DFT results

hydroxylated monoclinic HfO2(-111), with 2.3 terminal OH and 2.3 bridging OH per nm², surface Hf atom (bonded to 6 O, and to O of the adsorbate; 1.6 Å below the adsorbate-free surface's top heavy atom) beside the adsorbed product of the step O-SiMe2(NMe2)* + H2O → O-SiMe2(OH)* + HNMe2 (earlier: SiMe2(NMe2)2 binds at O-H and loses NMe2 as HNMe2), coverage 0.76 per nm² by HSE06 ΔSCF on r2SCAN+rVV10 geometries (remark: its lab check passed, but had no case like this; its calibration, in a metal, may not carry over; the product may have lower forms; less sure for a transition metal in a compound) => core-level Hf 4f7/2 binding energy (from the vacuum level of the adsorbate-free surface, calibrated to one measured line) 21.57 eV